Compound	Space group	Theory	Cell volume per atom [Å³/atom]
Zr3Ni4Sb2As2	I-42m	MACE-MPA-0 (machine-learned potential)	18.9